At the DD-RSH-CAM + a hydrogenic model with r2SCAN's band mass level, Ag at an interstitial site (Ag_i) in diamond cubic silicon (remark: a lower state may be missing; less sure for a partly filled d or f shell; this method missed its lab check) shows a transition level above valence band (+1/0) of 1.06 eV and a transition level below conduction band (+1/0) of 0.03 eV.

At the DFT-r2SCAN level, a Zn atom (bonded to 5 O at 1.95 to 2.38 Å) in a-InGaZnO4 obtained at a quenching rate of 3 K ps⁻¹ (non-defective cell, melt-quench realization 2) (remark: such values missed their lab check; a learned potential made the glass) shows a quadrupole coupling C_Q of ⁶⁷Zn of -26.0 MHz and a field-gradient asymmetry η of 0.32.

At the TASK on r2SCAN geometries level, InAs (F-43m) with Be on 6.25% of the In sites (1.1×10²¹ cm⁻³) (periodic array of neutral dopants, at the undoped r2SCAN+rVV10 lattice, no spin-orbit coupling) (remark: not checked against measurements) shows a Fermi level below the valence band edge (undoped host with as many holes in rigid bands) of 0.292 eV and a density of states at the Fermi level (undoped host with as many holes in rigid bands) of 6.1e+21 per eV per cm³.

According to RPA@PBEsol//r2SCAN+rVV10, SiH4 adsorbed on amorphous Si3N4 with 4.3 NH2 and 4.3 NH per nm² (coverage 0.86 per nm², intact) (remark: not checked against measurements; one small patch, and a learned potential made the glass; the surface is metastable, as it has a lower form) has an adsorption energy (negative if bound) of -0.23 eV.

According to B2GP-PLYP-D3(BJ)//ωB97X-D3(BJ), electron-impact ion-pair formation from gas-phase MnO3Cl giving MnO2Cl⁺ and O⁻ (remark: not checked against measurements; the double hybrid and the other functionals disagree) has a thermochemical threshold energy at 0 K of 17.50 eV.

According to ωB97M-V//ωB97X-D3(BJ), gaseous SnMe3Br (name: bromotrimethyltin) has a Br 4p share of the orbital emptied by vertical ionization of 66 %, a C 2p share of the orbital emptied by vertical ionization of 27 % and a root-mean-square radius of the orbital emptied by vertical ionization of 2.1 Å.

According to r2SCAN+rVV10, rearranged OH-terminated amorphous Al2O3 with 5.4 OH/nm² replaced by Cl (in-plane supercell area: 1.11 nm2) (remark: a rebuilt layer, which a real surface needn't reach; one patch of a glass that a learned potential made) has a mean Bader charge (added Cl bonded to 1 Al) of -0.83 e and a mean Cl-Al bond length (added Cl bonded to 1 Al) of 2.119 Å.

At the r2SCAN+rVV10 level, (cyclopentadienyl)trimethoxohafnium adsorbed on a full inhibitor layer of (dimethylamino)trimethylsilane (bound by SiMe3(NMe2) → SiC5H14N* + ½ H2; 1.9 per nm²), less one molecule per cell, on bare Ru(0001) surface (1.57 nm² periodic slab model) shows a shortest distance from the molecule's O to the surface's Ru of 2.14 Å, a shortest distance from the molecule's Hf to the surface's Ru of 2.58 Å, a height of the precursor's Hf above the undisturbed layer's top heavy atom of -2.2 Å and a net Bader charge of the adsorbed molecule of -0.33 e.

According to DFT-r2SCAN, CaCu4In [F-43m] (remark: not checked against measurements) has a squared Drude plasma energy of 26.5 eV².

At the r2SCAN+rVV10 with HSE06 band edges level, Mo at an interstitial site (Mo_i) in zinc-blende indium arsenide [F-43m] (remark: a lower state may be missing; a charge may not be stable; a further charge may be stable; this method missed its lab check) shows a highest stable charge of 3 e.

At the CCSD(T)//ωB97X-D3(BJ) level, the dissociation of VOCl3 into VOCl2 and Cl in the gas phase (remark: not checked against measurements; some of this molecule's thresholds have a large triples correction) shows a bond dissociation energy at 0 K of 3.47 eV.

According to a collision-limit estimate on ωB97M-V//PBE0-D3(BJ), the gas-phase reaction AsCl2 → AsCl + Cl (remark: not checked against measurements) has a log10 of an upper bound on the high-pressure rate constant in s⁻¹ (200 °C) of -18.4, a log10 of an upper bound on the high-pressure rate constant in s⁻¹ (300 °C) of -12.4 and a log10 of an upper bound on the high-pressure rate constant in s⁻¹ (400 °C) of -8.2.

According to RPBE + dilute-defect thermodynamics, the Al vacancy (V_Al) in AlOs [Pm-3m] (remark: the same calculation in r2SCAN missed its lab check on diffusion in compounds; uses lower magnetic states in which it wasn't relaxed) has an effective (Arrhenius) formation energy at 300 °C (stoichiometric crystal) of 3.18 eV, an effective (Arrhenius) formation energy at 300 °C (0.2 at.% excess Al) of 3.69 eV and an effective (Arrhenius) formation energy at 300 °C (0.2 at.% excess Os) of 2.66 eV.

According to r2SCAN with HSE06 band edges, K at an interstitial site (K_i) in hexagonal gallium nitride (at the chemical-potential limit giving the lowest formation energy, Δμ(K) = -0.18 eV (elemental reference)) (remark: a lower state may be missing; not checked against measurements) has a formation energy with Fermi level at valence band top (charge +1) of 5.93 eV and a formation energy with Fermi level in mid gap of 7.53 eV.

According to rev-vdW-DF2, an adlayer of tmeda on Ni/Si-terminated NiSi(111) (1.16 nm² cell, tmeda: tetramethylethylenediamine) (remark: not checked against measurements) has a mean adsorption energy per adsorbate (negative if bound) (0.9 per nm²) of -1.73 eV, a mean adsorption energy per adsorbate (negative if bound) (1.7 per nm²) of -1.40 eV and a mean adsorption energy per adsorbate (negative if bound) (2.6 per nm²) of -1.30 eV.

At the HSE06 ΔSCF on r2SCAN geometries level, a metal with a share of the trapped electrons at an O vacancy holding one H (charge -1; with two electrons trapped on metals) in amorphous In-Ga-Zn oxide (In:Ga:Zn = 4:1:1) (remark: not checked against measurements; a learned potential made the glass; without the cell's charged background, about 0.2 eV higher per unit of positive charge; some sites may ionize in a larger cell; some sites aren't minima in HSE06; some sites include a lasting rearrangement of the glass; most sites are probably less stable than at charge +1) shows a core-level Ga 2p binding-energy shift (relative to its element's mean in the defect-free film, mean over 4 sites where that is Ga) of -0.35 eV, a core-level Ga 2p binding-energy shift (relative to its element's mean in the defect-free film, lowest of 4 sites where that is Ga) of -0.68 eV and a core-level Ga 2p binding-energy shift (relative to its element's mean in the defect-free film, highest of 4 sites where that is Ga) of -0.04 eV.

At the ωB97M(2)//PBE0-D3(BJ) level, the gas-phase reaction SiMe3(StBu) → SiMe3(SH) + Me2C=CH2 (remark: not checked against measurements) shows a reaction enthalpy at 298 K of 68.8 kJ/mol.

According to PBE0-D3(BJ), the gas-phase reaction MoCl4(NMe2) → MoCl3(NMe2) + Cl has a Mo-Cl distance to the leaving ligand in the reactant of 2.306 Å, a total Wiberg-Mayer bond order to the leaving ligand of 0.83, a relaxed force constant of the bond that breaks of 127 N/m, a Bader charge on the leaving ligand in the reactant of -0.52 e and an electronic dissociation energy to unrelaxed fragments of 298 kJ/mol.

At the CCSD(T)//ωB97X-D3(BJ) level, the dissociation of RhF5 into RhF4 and F in the gas phase (remark: not checked against measurements) shows a bond dissociation energy at 0 K of 1.42 eV.

At the optB88-vdW//rev-vdW-DF2 level, SiHF* dissociation to SiF* + H* over the Ru/Si-terminated CsCl-type RuSi(110) slab (remark: the same calculation in rev-vdW-DF2 missed its lab check) shows an activation barrier from the adsorbed reactant of 0.75 eV.

At the ωB97M-V//ωB97X-D3(BJ) level, gaseous AgF2 (name: silver difluoride) shows a F 2p share of the orbital emptied by vertical ionization of 80 %, a Ag 4d share of the orbital emptied by vertical ionization of 19 % and a root-mean-square radius of the orbital emptied by vertical ionization of 1.9 Å.

At the DFT-HSE06 level, the Si vacancy (V_Si) in α-quartz silica (total spin moment of 0 μB in the 0 charge state and 1 μB in the -1 charge state, with a metastable structure in the 0 charge state) (remark: may be a broken-symmetry spin state; one charge is never the lowest (negative U); such energies were too low in their lab check) shows a vertical emission energy if radiative (electron capture at charge 0) of 2.97 eV, a vertical photoionization energy (electron release from charge -1) of 6.44 eV, a vertical emission energy if radiative (hole capture at charge -1) of 1.39 eV and a vertical photoionization energy (hole release from charge 0) of 4.85 eV.

According to r2SCAN + T-matrix and Boltzmann transport, Zr on In's site in zinc-blende InP [F-43m] (charge +1, no free-carrier scattering, 1e20 defects/cm³) (remark: this method missed its lab check on dopants that give free carriers; the defect's scattering is probably a little low) has a mean phonon-defect scattering rate from the force-constant change alone (0.5 THz) of 0.061 ns⁻¹, a mean phonon-defect scattering rate from the force-constant change alone (1 THz) of 1.5 ns⁻¹, a mean phonon-defect scattering rate from the force-constant change alone (1.5 THz) of 13 ns⁻¹, a mean phonon-defect scattering rate from the force-constant change alone (2 THz) of 31 ns⁻¹ and a mean phonon-defect scattering rate from the force-constant change alone (3 THz) of 16 ns⁻¹.

According to r2SCAN+rVV10, (111)-oriented bixbyite-phase In2O3 with HBr adsorbed on its previously bare surface at an areal density of 0.6 nm⁻² (in-plane supercell area: 1.78 nm2) has a number of broken back bonds in the cell of 0.0.

According to HSE06 on r2SCAN geometries, a Ga atom (neighbours O at 1.85, 1.88, 1.92, 1.98 and 2.04 Å; nearest metal Zn at 2.78 Å; 4.06 Å from the defect) at an O vacancy (charge +1; the missing O was bonded to 2 Ga and 1 Zn; nearest metals Ga at 1.7 Å, Ga at 1.8 Å, Zn at 2.6 Å, Zn at 3.2 Å and Ga at 3.3 Å) in a-In–Ga–Zn–O with cation ratio In:Ga:Zn = 1:3:6 (remark: not checked against measurements; a learned potential made the glass; this method's Ga and In couplings were 30 to 70% too small in two measured radicals; the isotropic part lacks core polarization; this form is never the stable one in HSE06) has an isotropic ⁶⁹Ga hyperfine coupling of -16.2 MHz, a principal ⁶⁹Ga hyperfine value (smallest in size) of -15.8 MHz, a principal ⁶⁹Ga hyperfine value (middle in size) of -16.3 MHz and a principal ⁶⁹Ga hyperfine value (largest in size) of -16.7 MHz.

According to r2SCAN+rVV10, free-standing GeO2(001) (α-PbO2-type parent phase, Pbcn, No. 60, thickness of 4 cation layers) (orientation given in the axes of a 4.3 × 5.3 × 4.8 Å cell, both faces clean) (remark: not checked against measurements; it may have no barrier to the lower form; only metastable) has a mean cation Bader charge in cation layer 1 (counted from the surface, mean of both faces) of 2.47 e and a mean cation Bader charge in cation layer 2 (counted from the surface, mean of both faces) of 2.58 e.

At the ωB97M-V//ωB97X-D3(BJ) level, the gas-phase dissociation AlH2(OEt)⁺ → AlH(OEt)⁺ + H (remark: not checked against measurements) shows a dissociation energy at 0 K of 0.70 eV.

At the r2SCAN with HSE06 band edges level, W on the Zr site (W_Zr) in ferroelectric orthorhombic zirconia (dopant-favourable growth limit, (Δμ_W, Δμ_Zr) = (0, -4.89) eV with respect to the elements) (remark: not checked against measurements) shows a formation energy with Fermi level at valence band top (charge +2) of -5.54 eV, a formation energy with Fermi level at valence band top (charge +1) of -2.41 eV, a formation energy with Fermi level at valence band top (charge 0) of 1.00 eV, a formation energy with Fermi level at valence band top (charge -1) of 5.66 eV, a formation energy with Fermi level at valence band top (charge -2) of 10.44 eV and a formation energy with Fermi level at valence band top (charge -3) of 15.22 eV.

At the PBEsol on r2SCAN geometries level, Co_Mo at the (110) stacking fault in MoSi2 (molybdenum disilicide) [I4/mmm] (R = 1/4[1-11]) (remark: not checked against measurements; this method finds another magnetic state) shows a segregation energy (on the site nearest the fault plane, negative if bound) of 0.191 eV and a segregation energy (on the lowest site near the fault, negative if bound) of 0.023 eV.

According to optB88-vdW//rev-vdW-DF2, HfNCl3 on the mixed hafnium/nitrogen-terminated HfN (100) surface (remark: the same calculation in rev-vdW-DF2 missed its lab check) has a formation energy (against Hf(s), HCl(g), NH3(g) and H2(g)) of -8.85 eV.

According to DFT-r2SCAN, an O atom (bonded to 3 In and 1 Zn; 3.82 Å from the defect) at interstitial H (charge +1; as a hydroxyl; nearest metals In at 2.3 Å, Zn at 2.5 Å, In at 2.6 Å, In at 2.6 Å and In at 2.9 Å) in amorphous In-Zn oxide (In:Zn = 1:1) (remark: such values missed their lab check; a learned potential made the glass) has a quadrupole coupling C_Q of ¹⁷O of 2.21 MHz and a field-gradient asymmetry η of 0.87.

At the rev-vdW-DF2 level, CH3CH(CH3)C(CH3)CH3 on the Al-terminated (100) surface of RuAl shows a shortest bond from adsorbate C to surface Al of 2.12 Å and a longest C-C bond length within the adsorbate of 1.56 Å.